According to RPBE against the same structure, CsCl-type AgBr (Pm-3m) (compare: structure) has a DFT-RPBE total energy minus that of the lower structure reported for this attempt of 191 meV per atom. At the RPBE against the same structure level, Ge1 Li1 (P4/mmm, No. 123) (compare: structure) shows a DFT-RPBE total energy minus that of the lower structure reported for this attempt of 20 meV per atom.